{"compound": "4H-silicon carbide", "system": "oxygen interstitial adjacent to a magnesium substitutional on silicon (Oᵢ–Mg_Si), 4H polytype, charge +1, spin 1/2, on the quasi-cubic site of Si, about C1 symmetry, nucleus: Si with 4 C at 1.86 to 1.88 Å, 1.86 Å from the atom with the most spin, the lower in isotropic coupling's size of 2 such", "method": "DFT-HSE06", "remark": "the isotropic part lacks core polarization", "A_iso(²⁹Si) [MHz]": 29.3, "anisotropic HF interaction constant b for ²⁹Si (defined by A∥ = a + 2b) [MHz]": 0.56}
{"compound": "HfSiO4", "space_group": "I41/amd", "system": "Si on Hf's site next to interstitial H, charge 0, spin 1/2, about C1 symmetry, nucleus: Si with 3 O at 1.68 to 1.74 Å, part of the defect and with the most spin", "method": "PBEsol on HSE06 geometries", "remark": "this charge is never the stable one; the isotropic part lacks core polarization", "A_iso(²⁹Si) [MHz]": -1944, "anisotropic HF interaction constant b for ²⁹Si (defined by A∥ = a + 2b) [MHz]": -51.1}
{"compound": "β-silicon nitride", "system": "silicon-on-nitrogen antisite adjacent to a silicon-on-nitrogen antisite (Si_N–Si_N), charge -1, spin 1/2, on the N site with 3 Si at a mean 1.73 Å and the N site with 3 Si at a mean 1.73 Å, about C1 symmetry, nucleus: Si with 3 N at 1.73 Å and 1 Si at 2.19 Å, 3.81 Å from the atom with the most spin", "method": "PBEsol on HSE06 geometries", "remark": "this charge is never the stable one; the isotropic part lacks core polarization", "A_iso(²⁹Si) [MHz]": -41.1, "anisotropic HF interaction constant b for ²⁹Si (defined by A∥ = a + 2b) [MHz]": -1.55}
{"compound": "zincblende Si₀.₅Ge₀.₅", "system": "silver substitutional on silicon (Ag_Si), an ordered alloy, charge -1, spin 1, about C3v symmetry, nucleus: Si with 4 Ge at 2.39 to 2.41 Å, 3.9 Å from the atom with the most spin, mean of 6 alike", "method": "r²SCAN on HSE06 geometries", "remark": "the ground state is unsure; the isotropic part lacks core polarization", "A_iso(²⁹Si) [MHz]": -7.72, "anisotropic HF interaction constant b for ²⁹Si (defined by A∥ = a + 2b) [MHz]": -1.92}
{"compound": "silicon-I", "system": "substitutional gallium dopant adjacent to a substitutional gold dopant (Ga_Si–Au_Si), charge 0, spin 1, about C3v symmetry, nucleus: Si with 3 Si at 2.34 to 2.36 Å and 1 Au at 2.42 Å, 2.42 Å from the atom with the most spin, mean of 3 alike", "method": "PBEsol on HSE06 geometries", "remark": "the ground state is unsure; the isotropic part lacks core polarization", "A_iso(²⁹Si) [MHz]": -31.8, "anisotropic HF interaction constant b for ²⁹Si (defined by A∥ = a + 2b) [MHz]": -11.6}
{"compound": "α-quartz SiO2", "space_group": "P3221", "system": "P on Si's site next to Zr on Si's site, charge 0, spin 1/2, about C1 symmetry, nucleus: Si with 4 O at 1.61 to 1.63 Å, 3.02 Å from the atom with the most spin", "method": "r²SCAN on HSE06 geometries", "remark": "this charge is never the stable one; the isotropic part lacks core polarization", "A_iso(²⁹Si) [MHz]": -30.8, "anisotropic HF interaction constant b for ²⁹Si (defined by A∥ = a + 2b) [MHz]": -2.92}
{"compound": "sinoite (disilicon dinitride oxide)", "system": "cobalt substitutional on silicon (Co_Si), charge -2, spin 3/2, about C1 symmetry, nucleus: Si with 1 O at 1.64 Å and 3 N at 1.64 to 1.74 Å, 2.98 Å from the atom with the most spin", "method": "DD-PBE0 on HSE06 geometries", "remark": "the isotropic part lacks core polarization", "A_iso(²⁹Si) [MHz]": -0.83, "anisotropic HF interaction constant b for ²⁹Si (defined by A∥ = a + 2b) [MHz]": -0.52}